At the GW (G₀W₀@r2SCAN) level, an ordered Ge0.5Si0.5O2(010) slab (space group Cmmm) (9.2 Å thick) shows a calculated Eg of 5.48 eV.
According to DFT-HSE06, a SnRhTe(110) slab (space group P21/c) (8.8 Å thick) has a calculated Eg of 0.30 eV.
At the r2SCAN+SOC level, CuFrAs (space group C2/m) shows a calculated Eg of 0.00 eV.
At the DFT-PBEsol level, the (10-10) surface of ScIn2N3 (space group P-3m1) (5.6 Å film) shows a calculated Eg of 0.00 eV.
According to HSE03, a sheet of Hf2TaS3Te3 (space group Cm) (2 layers) has a calculated Eg of 0.00 eV.
According to DFT-HSE06, Zn3Rh4Sb (space group I4/mmm) has a calculated Eg of 0.00 eV.
According to DFT-PBEsol, the (100) surface of Cd2ZnSeTe2 (space group Cmc21) (13.2 Å film) has a calculated Eg of 1.40 eV.
At the MVS level, the (001) surface of CaNi4Ge6 (space group I-42m) (4.4 Å film) shows a calculated Eg of 0.00 eV.
According to HSE12, a SnAu8(001) slab (space group I4/mmm) (4.1 Å thick) has a calculated Eg of 0.00 eV.
According to DFT-PBEsol, a BiCaO2Cl(010) slab (space group P21/m) (10.2 Å thick) has a calculated Eg of 3.10 eV.
According to HISS, CdPb3SSe3 (space group Cm) has a calculated Eg of 1.40 eV.
At the DFT-HSE06 level, CrNb2ZrC4 (space group R3m) shows a calculated Eg of 0.00 eV.
At the DFT-r2SCAN level, an Ag2SiAs2(110) slab (space group I-42d) (7.2 Å thick) shows a calculated Eg of 1.14 eV.
At the evGW@r2SCAN level, ordered LiSrAs0.25P0.75 (space group Pm) shows a calculated Eg of 2.24 eV.
At the GW (G₀W₀@HSE06) level, Bi2As2Se3O4 (space group Amm2) shows a calculated Eg of 0.69 eV.
At the PBEsol+DMFT level, Co7Ti6 (space group R-3m) shows a calculated Eg of 0.00 eV.
According to sX-LDA, Cu2SiO3 (space group Cmc21) has a calculated Eg of 3.15 eV.
According to rev-vdW-DF2, a PtRh3(0001) slab (space group P63/mmc) (6.6 Å thick) has a calculated Eg of 0.00 eV.
According to HSE12s, the (100) surface of BeHgS2 (space group Pna21) (6.4 Å film) has a calculated Eg of 3.07 eV.
At the DFT-HSE06 level, a Ti6C5O(010) slab (space group C2/m) (9.1 Å thick) shows a calculated Eg of 0.00 eV.
According to HSEsol, a slab cut parallel to the (10-10) plane of AgCa2 (≈7 Å thick, Ca → Sr substitution at the outermost Ca sites) has a calculated Eg of 0.00 eV.
At the r2SCAN+rVV10 level, ordered In0.5Ga0.5P0.5As0.5 (space group Pmm2) shows a calculated Eg of 0.75 eV.
According to r2SCAN+rVV10, a two-dimensional (2D) nanosheet of CaGe2P2 (space group R-3m) (1 layer thick) has a calculated Eg of 1.14 eV.
At the DFT-r2SCAN level, a slab cut parallel to the (110) plane of Ru2WTi3 (≈9 Å thick, Ru → Co substitution at the outermost Ru sites) (remark: doubtful) shows a calculated Eg of 0.00 eV.